Crystal  System  Functional  Remark  Smallest bonded Ni–Si distance [Å]  Maximum bond distance r_max(Ni–Si) [Å]  Interatomic distance of the Ni-Cl bond (substrate to adsorbate) [Å]
pristine NiSi(010) in the Pnma setting with b as the smallest lattice parameter  surface Ni atom (bonded to 4 Si, and to Cl of the adsorbate; 0.2 Å above the adsorbate-free surface's top heavy atom; one of 2 alike) beside intact adsorbed SOCl2, surface coverage 0.89 nm⁻²  r²SCAN+rVV10  the thin slab distorts; the surface is metastable, as it has a lower form; at best metastable, as a reacted form is lower  2.23  2.35  2.26